Calculated properties

According to r²SCAN+rVV10, an isolated slab with 8 metal-atom layers built from bulk P21/c Hf<sub>0.5</sub>Zr<sub>0.5</sub>O<sub>2</sub> in the (-101) orientation (alternating Hf and Zr planes, 3 NH<sub>3</sub> adsorbed per 35 Å² cell on each surface) (remark: not checked against measurements) has a change from the bulk in the spacing between cation layers 1 and 2 (counted from the surface, mean of both faces) of -4.3 %, a change from the bulk in the spacing between cation layers 2 and 3 (counted from the surface, mean of both faces) of 2.8 %, a change from the bulk in the spacing between cation layers 3 and 4 (counted from the surface, mean of both faces) of 0.7 % and a change from the bulk in the spacing between cation layers 4 and 5 (counted from the surface, mean of both faces) of 0.4 %.
At the r²SCAN+rVV10 level, a t-HfO<sub>2</sub> (001) slab in vacuum (P42/nmc, 6 cation layers) (Miller indices referred to a 3.6 × 3.6 × 5.2 Å cell, 2 HCl adsorbed per 25 Å² surface cell on each side) (remark: not checked against measurements) shows a change from the bulk in the spacing between cation layers 1 and 2 (counted from the surface, mean of both faces) of -1.3 %, a change from the bulk in the spacing between cation layers 2 and 3 (counted from the surface, mean of both faces) of 0.1 % and a change from the bulk in the spacing between cation layers 3 and 4 (counted from the surface, mean of both faces) of 0.0 %.
At the r²SCAN+rVV10 level, a free-standing (011) film of 8 cation layers cut from polar orthorhombic (Pca21) ZrO2 (polar axis c, with 1 × (O replaced by NH) on each face per 38 Å² cell, faces named by its polarization as cut) (remark: not checked against measurements; the film left that phase as it relaxed, and what it became depends on the search) shows a change from the bulk in the spacing between cation layers 1 and 2 (counted from the polarization's positive face) of -34.6 %, a change from the bulk in the spacing between cation layers 2 and 3 (counted from the polarization's positive face) of 38.8 %, a change from the bulk in the spacing between cation layers 3 and 4 (counted from the polarization's positive face) of -28.2 %, a change from the bulk in the spacing between cation layers 4 and 5 (counted from the polarization's positive face) of 34.1 %, a change from the bulk in the spacing between cation layers 5 and 6 (counted from the polarization's positive face) of -28.2 % and a change from the bulk in the spacing between cation layers 6 and 7 (counted from the polarization's positive face) of 38.8 %.
According to r²SCAN+rVV10, a free-standing α-Ga<sub>2</sub>O<sub>3</sub>(10-10) slab (corundum, R-3c) with 7 cation layers (pristine surface, indexed using lattice parameters 5.0, 5.0 and 13.4 Å) (remark: this method missed its lab check) has a change from the bulk in the spacing between cation layers 1 and 2 (counted from the surface, mean of both faces) of -17.0 %, a change from the bulk in the spacing between cation layers 2 and 3 (counted from the surface, mean of both faces) of 11.4 % and a change from the bulk in the spacing between cation layers 3 and 4 (counted from the surface, mean of both faces) of -2.0 %.
At the r²SCAN+rVV10 level, a freestanding anatase-phase (I41/amd) TiO<sub>2</sub> nanosheet with (100) faces and 8 cation layers (2×1 supercell, 4 HCl adsorbed on each surface per 72 Å² cell) (remark: not checked against measurements) shows a change from the bulk in the spacing between cation layers 1 and 2 (counted from the surface, mean of both faces) of 5.7 %, a change from the bulk in the spacing between cation layers 2 and 3 (counted from the surface, mean of both faces) of -3.7 %, a change from the bulk in the spacing between cation layers 3 and 4 (counted from the surface, mean of both faces) of 3.0 % and a change from the bulk in the spacing between cation layers 4 and 5 (counted from the surface, mean of both faces) of -2.2 %.
At the r²SCAN+rVV10 level, a substrate-free film of 10 cation layers cut parallel to (11-20) from a wurtzite-type ZnO crystal (P63mc) (under +2% biaxial strain, clean surfaces) (remark: this method missed its lab check) shows a change from the bulk in the spacing between cation layers 1 and 2 (counted from the surface, mean of both faces) of -19.2 %, a change from the bulk in the spacing between cation layers 2 and 3 (counted from the surface, mean of both faces) of 5.4 %, a change from the bulk in the spacing between cation layers 3 and 4 (counted from the surface, mean of both faces) of -2.2 %, a change from the bulk in the spacing between cation layers 4 and 5 (counted from the surface, mean of both faces) of 1.2 % and a change from the bulk in the spacing between cation layers 5 and 6 (counted from the surface, mean of both faces) of -0.8 %.
At the r²SCAN+rVV10 level, a free-standing (0001) film of 12 cation layers cut from layered hexagonal (P63/mmc) AlN (pristine surface, indexed using lattice parameters 3.3, 3.3 and 4.1 Å) (remark: this method missed its lab check) shows a change from the bulk in the spacing between cation layers 1 and 2 (counted from the surface, mean of both faces) of -2.9 %, a change from the bulk in the spacing between cation layers 2 and 3 (counted from the surface, mean of both faces) of 0.5 %, a change from the bulk in the spacing between cation layers 3 and 4 (counted from the surface, mean of both faces) of -0.1 %, a change from the bulk in the spacing between cation layers 4 and 5 (counted from the surface, mean of both faces) of -0.1 %, a change from the bulk in the spacing between cation layers 5 and 6 (counted from the surface, mean of both faces) of -0.1 % and a change from the bulk in the spacing between cation layers 6 and 7 (counted from the surface, mean of both faces) of -0.1 %.